Relaxed structures from a DFT study of the C vacancy at the Frank partial of interstitial type in C (Fd-3m)

They can include metastable forms and reference structures, such as a clean host or a free molecule. Learned potentials proposed many of the starting structures, and made any amorphous part.

The defect in the dipole's cell (C623, charge -2), relaxed in r2SCAN:
623
Lattice="13.1884 -13.3421 0.0001 13.2961 13.3421 0.0001 0 0 10.0687" pbc="T T T"
C 16.672 -8.159 0.002
C 16.704 -6.634 0.022
C 12.282 -6.458 0.006
C 18.186 -6.269 0.041
C 9.326 -6.063 0.003
C 13.763 -5.958 0.016
C 9.314 -4.494 0.024
C 13.779 -4.416 0.034
C 10.795 -3.909 0.038
C 15.279 -3.949 0.043
C 15.328 2.362 0.042
C 15.319 3.93 0.026
C 12.341 4.426 0.038
C 16.795 4.524 0.011
C 12.351 5.966 0.019
C 7.93 6.238 0.05
C 13.827 6.471 0.003
C 9.411 6.619 0.032
C 9.439 8.146 0.015
C 18.222 -4.716 0.051
C 19.717 -4.402 0.052
C 19.772 -2.891 0.1
C 15.309 -2.38 0.057
C 10.789 -2.339 0.067
C 7.785 -1.932 0.079
C 16.819 -1.911 0.054
C 12.299 -1.813 0.067
C 12.309 -0.246 0.093
C 13.809 0.26 0.076
C 13.823 1.827 0.061
C 9.325 1.924 0.117
C 10.827 2.392 0.084
C 6.371 2.74 0.089
C 10.847 3.954 0.057
C 6.425 4.316 0.068
C 7.903 4.681 0.065
C 9.335 0.313 0.18
C 7.861 -0.158 0.287
C 5.332 -0.902 1.011
C 3.876 -0.723 1.08
C 3.864 0.712 1.102
C 12.983 -12.577 1.181
C 15.844 -10.586 1.212
C 11.574 -10.529 1.212
C 12.998 -10.008 1.219
C 8.623 -8.694 1.23
C 13.009 -8.493 1.24
C 10.083 -8.064 1.24
C 14.471 -8.013 1.25
C 7.134 -6.296 1.242
C 7.119 -4.744 1.244
C 4.124 -3.136 1.193
C 23.443 -2.759 1.238
C 5.555 -2.389 1.183
C 23.546 -1.254 1.21
C 22.195 -0.715 1.199
C 22.17 0.721 1.181
C 20.686 0.884 1.15
C 2.527 1.257 1.155
C 24.894 1.275 1.186
C 20.522 2.399 1.202
C 4.154 3.112 1.227
C 21.966 3.145 1.212
C 18.994 4.763 1.24
C 18.974 6.315 1.238
C 16.04 6.548 1.25
C 16.02 8.079 1.231
C 13.094 8.5 1.24
C 17.477 8.708 1.219
C 13.097 10.015 1.218
C 14.519 10.538 1.2
C 14.483 12.073 1.167
C 13.098 12.584 1.183
C 17.393 -8.731 1.259
C 18.916 -6.864 1.307
C 10.069 -6.53 1.258
C 14.494 -6.491 1.27
C 15.979 -6.062 1.282
C 11.543 -5.958 1.269
C 20.425 -4.976 1.313
C 16.011 -4.514 1.298
C 11.543 -4.41 1.29
C 17.498 -4.105 1.308
C 8.569 -4.022 1.286
C 13.042 -3.889 1.298
C 21.958 -3.127 1.257
C 17.593 -2.512 1.316
C 8.541 -2.408 1.325
C 13.056 -2.333 1.317
C 19.103 -2.29 1.324
C 10.042 -1.823 1.336
C 14.581 -1.836 1.317
C 14.606 -0.271 1.321
C 16.174 0.252 1.291
C 16.122 1.832 1.293
C 11.573 1.85 1.34
C 13.083 2.347 1.317
C 17.613 2.384 1.272
C 13.086 3.903 1.298
C 17.56 4.031 1.261
C 8.624 4.087 1.332
C 14.578 4.426 1.281
C 10.113 4.507 1.313
C 5.698 4.928 1.306
C 14.57 5.974 1.264
C 10.136 6.055 1.293
C 11.619 6.493 1.275
C 7.206 6.83 1.314
C 11.635 8.016 1.256
C 8.721 8.711 1.278
C 10.071 -0.228 1.399
C 11.569 0.279 1.361
C 7.088 2.093 1.418
C 8.588 2.499 1.368
C 7.125 0.437 1.661
C 5.734 -0.067 2.159
C 4.634 1.046 2.348
C 13.662 -12.065 2.44
C 3.358 -2.73 2.44
C 3.248 -1.243 2.371
C 21.395 -1.049 2.449
C 1.855 -0.754 2.411
C 24.241 -0.75 2.45
C 20.24 0.178 2.394
C 1.847 0.755 2.418
C 24.233 0.761 2.438
C 22.843 1.252 2.425
C 12.425 12.072 2.449
C 13.704 -10.527 2.471
C 10.854 -10.031 2.475
C 15.15 -10.047 2.478
C 10.83 -8.524 2.495
C 15.19 -8.548 2.503
C 16.674 -8.156 2.52
C 12.283 -7.983 2.504
C 7.867 -6.731 2.503
C 16.705 -6.629 2.54
C 12.285 -6.455 2.523
C 9.327 -6.062 2.52
C 13.767 -5.954 2.533
C 9.315 -4.494 2.541
C 6.382 -4.315 2.49
C 6.327 -2.762 2.477
C 21.239 -2.534 2.515
C 4.862 2.517 2.479
C 22.736 2.742 2.465
C 19.792 2.802 2.499
C 15.333 3.919 2.536
C 19.732 4.344 2.498
C 16.808 4.506 2.521
C 21.183 5.075 2.495
C 12.352 5.965 2.535
C 16.786 6.078 2.506
C 13.828 6.47 2.518
C 18.242 6.751 2.496
C 13.824 7.996 2.5
C 9.437 8.147 2.534
C 18.221 8.287 2.484
C 10.917 8.548 2.514
C 15.273 8.54 2.485
C 10.951 10.048 2.493
C 15.242 10.043 2.461
C 12.392 10.532 2.476
C 18.188 -6.261 2.562
C 18.221 -4.7 2.574
C 13.786 -4.41 2.551
C 19.7 -4.358 2.598
C 10.797 -3.908 2.554
C 15.292 -3.943 2.559
C 19.75 -2.781 2.58
C 15.337 -2.37 2.57
C 10.793 -2.338 2.582
C 7.785 -1.933 2.595
C 16.884 -1.907 2.574
C 12.309 -1.811 2.58
C 16.974 -0.315 2.564
C 12.327 -0.248 2.598
C 13.854 0.258 2.58
C 13.846 1.821 2.568
C 9.326 1.923 2.633
C 18.41 1.971 2.595
C 15.359 2.346 2.552
C 10.828 2.391 2.599
C 6.37 2.74 2.607
C 10.848 3.954 2.573
C 6.425 4.317 2.586
C 12.343 4.425 2.553
C 7.902 4.682 2.584
C 7.929 6.239 2.571
C 9.41 6.62 2.551
C 9.335 0.312 2.696
C 7.86 -0.159 2.804
C 18.685 0.303 2.832
C 5.332 -0.902 3.528
C 3.876 -0.723 3.597
C 3.864 0.712 3.619
C 20.81 0.952 3.637
C 12.987 -12.576 3.7
C 15.844 -10.585 3.73
C 11.577 -10.527 3.73
C 13.001 -10.006 3.736
C 4.125 -3.135 3.71
C 23.442 -2.756 3.749
C 5.554 -2.389 3.7
C 23.559 -1.255 3.703
C 22.22 -0.706 3.68
C 22.239 0.736 3.666
C 2.527 1.258 3.672
C 24.901 1.278 3.705
C 20.569 2.431 3.742
C 4.154 3.113 3.744
C 21.983 3.159 3.739
C 16.02 8.079 3.745
C 17.478 8.708 3.735
C 13.098 10.015 3.735
C 14.519 10.538 3.717
C 14.485 12.073 3.685
C 13.101 12.584 3.7
C 8.633 -8.686 3.752
C 17.394 -8.729 3.777
C 13.011 -8.49 3.757
C 10.087 -8.059 3.759
C 14.474 -8.01 3.767
C 18.915 -6.859 3.825
C 10.071 -6.527 3.776
C 14.497 -6.486 3.788
C 7.134 -6.294 3.761
C 15.984 -6.055 3.801
C 11.545 -5.956 3.786
C 20.417 -4.955 3.832
C 7.119 -4.743 3.761
C 16.015 -4.5 3.818
C 11.544 -4.408 3.806
C 17.507 -4.088 3.835
C 8.569 -4.021 3.803
C 13.043 -3.888 3.813
C 21.948 -3.118 3.77
C 8.542 -2.407 3.841
C 13.058 -2.333 3.829
C 14.584 -1.835 3.83
C 14.607 -0.269 3.83
C 16.159 0.248 3.835
C 16.114 1.841 3.814
C 13.085 2.346 3.826
C 17.595 2.442 3.822
C 13.087 3.902 3.809
C 17.549 4.05 3.79
C 8.623 4.087 3.849
C 14.578 4.425 3.792
C 10.113 4.507 3.83
C 18.992 4.77 3.763
C 5.698 4.931 3.824
C 14.57 5.973 3.776
C 10.135 6.056 3.81
C 18.974 6.319 3.759
C 11.619 6.494 3.792
C 16.04 6.547 3.762
C 7.203 6.838 3.833
C 11.635 8.016 3.773
C 13.094 8.501 3.756
C 8.716 8.72 3.794
C 17.561 -2.482 3.861
C 19.047 -2.087 3.928
C 10.043 -1.823 3.851
C 10.072 -0.229 3.91
C 11.573 0.279 3.869
C 11.575 1.849 3.85
C 7.087 2.093 3.935
C 8.588 2.499 3.884
C 7.125 0.437 4.178
C 19.043 -0.374 4.256
C 5.734 -0.067 4.676
C 20.397 0.093 4.791
C 3.248 -1.243 4.888
C 21.473 -1.035 4.937
C 1.856 -0.753 4.928
C 1.847 0.755 4.937
C 4.634 1.046 4.865
C 22.85 1.252 4.946
C 13.663 -12.065 4.959
C 13.705 -10.526 4.989
C 10.858 -10.03 4.996
C 15.15 -10.046 4.995
C 10.832 -8.524 5.014
C 15.191 -8.546 5.021
C 16.675 -8.154 5.037
C 12.283 -7.983 5.022
C 7.867 -6.73 5.022
C 12.285 -6.456 5.041
C 9.327 -6.061 5.038
C 6.382 -4.314 5.008
C 6.327 -2.761 4.994
C 3.358 -2.73 4.957
C 21.245 -2.514 5.029
C 24.238 -0.749 4.964
C 24.237 0.762 4.962
C 4.862 2.517 4.996
C 22.744 2.743 4.988
C 19.781 2.79 5.019
C 19.725 4.342 5.019
C 16.793 4.529 5.039
C 21.183 5.076 5.015
C 12.351 5.966 5.05
C 16.779 6.088 5.023
C 13.827 6.471 5.033
C 18.24 6.755 5.014
C 13.824 7.996 5.015
C 9.435 8.151 5.049
C 18.22 8.289 5.002
C 10.916 8.55 5.03
C 15.273 8.54 5
C 15.242 10.043 4.977
C 10.95 10.051 5.008
C 12.392 10.533 4.992
C 12.424 12.072 4.965
C 16.706 -6.625 5.057
C 18.19 -6.255 5.079
C 13.765 -5.955 5.05
C 18.218 -4.687 5.093
C 9.315 -4.493 5.058
C 13.78 -4.413 5.069
C 19.692 -4.326 5.108
C 10.796 -3.908 5.071
C 15.279 -3.945 5.08
C 19.744 -2.734 5.132
C 15.307 -2.378 5.097
C 10.791 -2.338 5.097
C 7.785 -1.931 5.112
C 16.811 -1.908 5.124
C 12.303 -1.812 5.094
C 12.315 -0.247 5.107
C 13.823 0.26 5.09
C 13.827 1.827 5.08
C 9.325 1.923 5.148
C 18.322 1.982 5.111
C 10.827 2.391 5.113
C 15.33 2.358 5.066
C 6.37 2.74 5.123
C 15.319 3.93 5.05
C 10.847 3.954 5.088
C 6.425 4.318 5.103
C 12.341 4.426 5.068
C 7.902 4.683 5.1
C 7.927 6.243 5.086
C 9.409 6.622 5.067
C 16.797 -0.286 5.174
C 9.334 0.312 5.21
C 7.861 -0.159 5.319
C 18.249 0.208 5.362
C 5.332 -0.902 6.046
C 3.875 -0.723 6.115
C 3.863 0.712 6.137
C 20.752 0.906 6.137
C 12.985 -12.577 6.221
C 15.844 -10.585 6.247
C 11.577 -10.528 6.25
C 4.124 -3.135 6.227
C 5.555 -2.389 6.218
C 23.562 -1.253 6.227
C 22.226 -0.707 6.203
C 22.21 0.73 6.184
C 2.527 1.258 6.191
C 24.898 1.276 6.227
C 20.541 2.404 6.25
C 14.519 10.537 6.234
C 14.484 12.073 6.202
C 13.1 12.584 6.218
C 13.001 -10.007 6.255
C 8.627 -8.692 6.269
C 17.394 -8.729 6.293
C 13.01 -8.491 6.275
C 10.085 -8.063 6.277
C 14.473 -8.011 6.284
C 18.915 -6.857 6.34
C 10.069 -6.529 6.294
C 14.494 -6.488 6.305
C 7.133 -6.292 6.278
C 15.98 -6.056 6.318
C 11.542 -5.959 6.304
C 20.415 -4.943 6.346
C 7.119 -4.742 6.279
C 16.007 -4.504 6.337
C 11.54 -4.411 6.324
C 8.569 -4.02 6.321
C 13.035 -3.891 6.331
C 21.952 -3.115 6.286
C 23.444 -2.755 6.266
C 13.043 -2.337 6.349
C 16.048 1.86 6.33
C 13.07 2.351 6.343
C 17.541 2.478 6.325
C 4.154 3.113 6.261
C 21.975 3.149 6.255
C 13.079 3.905 6.326
C 17.526 4.067 6.3
C 14.568 4.432 6.309
C 10.113 4.507 6.345
C 18.985 4.773 6.279
C 5.699 4.931 6.339
C 14.565 5.978 6.293
C 10.135 6.056 6.325
C 18.972 6.32 6.275
C 11.619 6.494 6.308
C 16.035 6.554 6.279
C 7.201 6.843 6.343
C 11.635 8.016 6.289
C 16.018 8.082 6.263
C 13.094 8.5 6.272
C 8.717 8.724 6.307
C 17.477 8.71 6.252
C 13.098 10.015 6.252
C 17.496 -4.09 6.357
C 17.529 -2.488 6.393
C 8.541 -2.407 6.359
C 10.04 -1.823 6.368
C 14.548 -1.838 6.353
C 14.53 -0.262 6.354
C 10.068 -0.228 6.426
C 11.56 0.28 6.385
C 15.996 0.255 6.362
C 11.567 1.851 6.367
C 8.588 2.498 6.401
C 8.624 4.086 6.365
C 19.014 -2.088 6.495
C 7.087 2.092 6.451
C 7.126 0.437 6.695
C 18.936 -0.376 6.85
C 5.734 -0.067 7.194
C 20.325 0.072 7.319
C 3.247 -1.243 7.406
C 1.854 -0.754 7.447
C 4.634 1.046 7.382
C 13.66 -12.066 7.478
C 13.704 -10.527 7.507
C 10.853 -10.034 7.513
C 15.15 -10.048 7.513
C 10.829 -8.527 7.531
C 15.19 -8.548 7.538
C 12.281 -7.985 7.539
C 7.865 -6.731 7.538
C 6.381 -4.313 7.525
C 6.328 -2.762 7.512
C 3.357 -2.729 7.475
C 21.245 -2.528 7.545
C 21.445 -1.05 7.452
C 24.238 -0.751 7.484
C 1.846 0.755 7.455
C 24.222 0.759 7.481
C 22.824 1.246 7.467
C 4.862 2.517 7.513
C 22.735 2.737 7.505
C 19.764 2.779 7.523
C 19.719 4.336 7.53
C 21.178 5.073 7.529
C 16.774 6.094 7.541
C 18.238 6.757 7.531
C 13.823 7.997 7.534
C 18.22 8.29 7.519
C 10.918 8.548 7.546
C 15.272 8.54 7.519
C 10.952 10.049 7.525
C 15.241 10.043 7.496
C 12.392 10.533 7.509
C 12.424 12.072 7.483
C 16.674 -8.156 7.554
C 16.705 -6.628 7.574
C 12.282 -6.458 7.558
C 18.189 -6.259 7.595
C 9.325 -6.062 7.555
C 13.762 -5.958 7.568
C 18.218 -4.696 7.608
C 9.313 -4.494 7.575
C 13.775 -4.417 7.587
C 19.695 -4.34 7.622
C 10.793 -3.909 7.589
C 15.272 -3.948 7.598
C 15.29 -2.38 7.618
C 10.787 -2.339 7.616
C 7.785 -1.931 7.63
C 16.789 -1.902 7.637
C 12.291 -1.813 7.614
C 12.294 -0.245 7.63
C 16.666 -0.247 7.635
C 13.775 0.261 7.613
C 13.804 1.832 7.601
C 18.244 2.014 7.581
C 10.825 2.392 7.632
C 15.299 2.373 7.586
C 6.371 2.739 7.64
C 15.305 3.939 7.569
C 10.846 3.955 7.607
C 6.425 4.316 7.619
C 12.339 4.427 7.587
C 16.781 4.542 7.554
C 7.903 4.681 7.614
C 12.35 5.966 7.568
C 7.929 6.239 7.598
C 13.825 6.472 7.552
C 9.41 6.62 7.581
C 9.438 8.148 7.565
C 19.75 -2.761 7.663
C 9.335 0.314 7.73
C 9.325 1.924 7.667
C 7.862 -0.158 7.837
C 18.03 0.377 7.856
C 5.332 -0.902 8.563
C 3.876 -0.723 8.632
C 12.979 -12.578 8.738
C 4.124 -3.135 8.745
C 5.555 -2.389 8.735
C 23.556 -1.256 8.741
C 22.215 -0.719 8.723
C 3.864 0.712 8.654
C 22.177 0.717 8.707
C 20.704 0.873 8.68
C 2.527 1.257 8.707
C 24.886 1.274 8.745
C 14.482 12.073 8.721
C 13.095 12.584 8.737
C 15.844 -10.586 8.764
C 11.572 -10.53 8.767
C 12.998 -10.009 8.772
C 8.623 -8.697 8.783
C 17.393 -8.731 8.81
C 13.008 -8.493 8.792
C 10.082 -8.065 8.793
C 14.472 -8.013 8.801
C 10.067 -6.531 8.81
C 14.493 -6.49 8.822
C 7.132 -6.293 8.794
C 15.98 -6.059 8.835
C 11.54 -5.96 8.821
C 7.119 -4.743 8.795
C 11.539 -4.412 8.842
C 8.568 -4.02 8.838
C 13.032 -3.894 8.85
C 21.958 -3.127 8.805
C 23.445 -2.76 8.782
C 16.027 1.868 8.843
C 20.529 2.386 8.759
C 17.528 2.518 8.819
C 4.154 3.112 8.778
C 21.967 3.141 8.765
C 13.08 3.906 8.849
C 17.52 4.077 8.812
C 14.569 4.432 8.832
C 18.983 4.774 8.791
C 14.566 5.977 8.815
C 10.136 6.056 8.843
C 18.972 6.32 8.79
C 11.619 6.494 8.826
C 16.036 6.551 8.801
C 11.635 8.016 8.807
C 16.019 8.081 8.783
C 13.094 8.501 8.791
C 8.721 8.712 8.822
C 17.477 8.709 8.771
C 13.097 10.016 8.77
C 14.518 10.537 8.752
C 18.916 -6.865 8.855
C 20.425 -4.978 8.855
C 16.009 -4.507 8.852
C 17.502 -4.096 8.866
C 17.551 -2.493 8.9
C 8.541 -2.407 8.877
C 13.039 -2.339 8.869
C 10.04 -1.823 8.888
C 14.538 -1.842 8.872
C 14.497 -0.263 8.872
C 10.069 -0.227 8.95
C 15.923 0.247 8.856
C 11.561 0.281 8.911
C 11.567 1.852 8.891
C 13.071 2.351 8.868
C 8.588 2.499 8.919
C 8.624 4.087 8.882
C 10.113 4.507 8.864
C 5.698 4.928 8.856
C 7.207 6.828 8.853
C 19.076 -2.137 9.035
C 7.088 2.093 8.969
C 7.126 0.438 9.213
C 18.136 0.294 9.493
C 19.144 -0.712 9.741
C 5.734 -0.067 9.711
C 3.247 -1.243 9.923
C 20.373 -0.011 9.929
C 4.635 1.046 9.899
C 13.661 -12.066 9.992
C 13.703 -10.528 10.023
C 10.849 -10.037 10.028
C 15.149 -10.048 10.029
C 10.827 -8.529 10.047
C 6.381 -4.314 10.042
C 6.327 -2.762 10.029
C 3.358 -2.73 9.992
C 21.478 -1.071 9.997
C 1.855 -0.754 9.963
C 24.223 -0.751 10.006
C 16.772 -0.274 10.021
C 1.846 0.755 9.97
C 24.208 0.757 9.999
C 22.803 1.24 9.99
C 18.318 1.965 10.002
C 4.862 2.517 10.03
C 22.727 2.733 10.019
C 19.767 2.777 10.017
C 19.721 4.335 10.039
C 21.178 5.071 10.043
C 18.24 6.754 10.049
C 18.221 8.288 10.036
C 15.272 8.54 10.038
C 15.242 10.043 10.013
C 10.95 10.05 10.045
C 12.39 10.533 10.028
C 12.415 12.072 10.004
C 15.189 -8.55 10.055
C 12.28 -7.986 10.055
C 7.865 -6.733 10.053
C 21.258 -2.557 10.068
C 16.78 6.085 10.065
C 13.823 7.996 10.052
C 10.917 8.548 10.065
